DFT results

| Crystal | Symmetry | System | Method | Result | experiment |
|---|---|---|---|---|---|
| Nb$_{2}$MgN$_{4}$ | Ima2 | - | r2SCAN meta-GGA | density 5.10 g/cm³; energy above competing phases 59 meV/atom; cohesive energy 5.95 eV/atom | - |
| La2Mo2Te5 | P21/m | - | r2SCAN+rVV10 | density 6.50 g/cm³; energy above competing phases 49 meV/atom; cohesive energy 4.78 eV/atom; states at Fermi level 0.19 per eV per atom | - |
| RuBiLaO$_{5}$ | Pbcn | - | r2SCAN+rVV10 | density 8.45 g/cm³; energy above competing phases 28 meV/atom; cohesive energy 5.53 eV/atom; states at Fermi level 0.14 per eV per atom | - |
| YLaC$_{2}$ | Pmn2$_{1}$ | - | DFT (PBEsol) | density 5.20 g/cm³; energy above competing phases 52 meV/atom; states at Fermi level 0.57 per eV per atom | - |
| Al$_{2}$Ag$_{3}$La$_{3}$ | P2$_{1}$/m | - | r2SCAN meta-GGA | density 6.55 g/cm³; energy above competing phases 17 meV/atom; cohesive energy 3.83 eV/atom; states at Fermi level 0.52 per eV per atom | - |
| Al$_{2}$Cu$_{2}$O$_{5}$ | P$\bar{1}$ | - | r2SCAN meta-GGA | density 4.91 g/cm³; energy above competing phases 61 meV/atom; cohesive energy 5.36 eV/atom | - |
| TiSi | Pnma | spin polarization neglected | r2SCAN meta-GGA | density 4.19 g/cm³; cohesive energy 5.27 eV/atom; states at Fermi level 0.767 per eV per atom | TiSi (orthorhombic, Pnma): density = 4.24 g/cm³ |
| SnNi$_{3}$Te$_{4}$ | R$\bar{3}$m | - | r2SCAN+rVV10 | density 7.85 g/cm³; energy above competing phases 121 meV/atom; cohesive energy 3.68 eV/atom; states at Fermi level 0.55 per eV per atom | - |
| AgZn5C3 | P3m1 | - | r2SCAN meta-GGA | density 6.91 g/cm³; energy above competing phases 775 meV/atom; cohesive energy 2.92 eV/atom; states at Fermi level 0.18 per eV per atom | - |
| MgB$_{12}$H$_{9}$ | C2/m | - | r2SCAN meta-GGA | density 1.35 g/cm³; energy above competing phases 13 meV/atom; cohesive energy 4.67 eV/atom | - |
| Cu2SnPS4F | C2 | - | r2SCAN+rVV10 | density 4.19 g/cm³; energy above competing phases 49 meV/atom; cohesive energy 3.86 eV/atom | - |
| BiZnNa | F$\bar{4}$3m | - | r2SCAN+rVV10 | density 6.69 g/cm³; energy above competing phases 31 meV/atom; cohesive energy 2.03 eV/atom; states at Fermi level 0.01 per eV per atom | - |
| Rh$_{12}$CrMo$_{3}$ | P$\bar{6}$m2 | - | r2SCAN meta-GGA | density 11.76 g/cm³; cohesive energy 5.58 eV/atom; states at Fermi level 0.82 per eV per atom | - |
| IrBiYO$_{5}$ | P4/nmm | - | r2SCAN+rVV10 | density 8.19 g/cm³; energy above competing phases 221 meV/atom; cohesive energy 5.41 eV/atom; states at Fermi level 0.32 per eV per atom | - |
| Al$_{5}$Co$_{2}$Cu$_{6}$Se$_{12}$ | P$\bar{4}$m2 | - | DFT (PBEsol) | density 5.21 g/cm³; energy above competing phases 58 meV/atom; states at Fermi level 0.17 per eV per atom | - |
| CuCoAuSe3 | R3m | - | r2SCAN+rVV10 | density 7.95 g/cm³; energy above competing phases 58 meV/atom; cohesive energy 3.71 eV/atom; states at Fermi level 0.36 per eV per atom | - |
| Au$_{2}$CaSrAs$_{2}$ | P$\bar{6}$m2 | - | r2SCAN+rVV10 | density 8.04 g/cm³; energy above competing phases 0 meV/atom; cohesive energy 4.00 eV/atom; states at Fermi level 0.03 per eV per atom | - |
| W$_{2}$PbO$_{6}$ | C2/c | spin polarization neglected | r2SCAN meta-GGA | density 9.58 g/cm³; cohesive energy 5.99 eV/atom; states at Fermi level 0.204 per eV per atom | - |
| MgIrAs2Se6 | P21 | - | r2SCAN+rVV10 | density 6.49 g/cm³; energy above competing phases 77 meV/atom; cohesive energy 3.62 eV/atom | - |
| Ga$_{2}$PaTh$_{2}$P$_{2}$ | R$\bar{3}$m | - | r2SCAN meta-GGA | density 9.21 g/cm³; energy above competing phases 46 meV/atom; cohesive energy 5.57 eV/atom; states at Fermi level 0.80 per eV per atom | - |
| FeGeF$_{7}$ | P2/m | - | r2SCAN+U+rVV10 | density 4.16 g/cm³; energy above competing phases 3 meV/atom | - |
| Cu5InSe4 | P-4 | - | r2SCAN+rVV10 | density 6.78 g/cm³; energy above competing phases 85 meV/atom; cohesive energy 3.63 eV/atom; states at Fermi level 0.03 per eV per atom | - |
| Ti$_{3}$Te$_{7}$ | P2$_{1}$/m | - | r2SCAN+rVV10 | density 5.89 g/cm³; energy above competing phases 15 meV/atom; cohesive energy 3.96 eV/atom; states at Fermi level 0.36 per eV per atom | - |
| CuAlSn2O6 | P42/mnm | - | r2SCAN+rVV10 | density 6.38 g/cm³; energy above competing phases 295 meV/atom; cohesive energy 5.00 eV/atom; states at Fermi level 0.10 per eV per atom | - |